{"formula": "Si2Ge3C", "sg": "P3m1", "xc": "MACE-MPA-0 (machine-learned potential)", "remark": "without LO-TO splitting", "top optical phonon [cm⁻¹]": 617}
{"formula": "Ag2AlGaO4", "sg": "P2/m", "xc": "DFT (PBEsol)", "remark": "without LO-TO splitting", "top optical phonon [cm⁻¹]": 672}
{"formula": "V5Pb", "sg": "Cmmm", "xc": "DFT (PBEsol)", "remark": "without LO-TO splitting", "top optical phonon [cm⁻¹]": 321}
{"formula": "C24H15F6O8PSe8", "sg": "P-1", "xc": "rVV10", "remark": "without LO-TO splitting", "top optical phonon [cm⁻¹]": 3451}